Calculated properties

| formula | space group | system | method | remark | C_Q(⁹¹Zr) [MHz] |
|---|---|---|---|---|---|
| Hf1 O4 Zr1 | Pc, #7 | F_O–F_O, polar orthorhombic phase, Hf and Zr in alternate (001) planes, charge +1, spin 1/2, on the O site with 1 Hf and 2 Zr at a mean 2.11 Å and the O site with 2 Hf and 1 Zr at a mean 2.11 Å, about C1 symmetry, nucleus: Zr with 7 O at 2.03 to 2.30 Å, 3.47 Å from the atom with the most spin | PBEsol on HSE06 geometries | not checked against measurements; this charge is never the stable one | 22.8 |
| monoclinic ZrO2 | - | Ta_Zr–Hf_Zr, charge 0, spin 1/2, about C1 symmetry, nucleus: Zr with 7 O at 2.05 to 2.29 Å, 3.44 Å from the atom with the most spin | PBEsol on HSE06 geometries | not checked against measurements | -21.5 |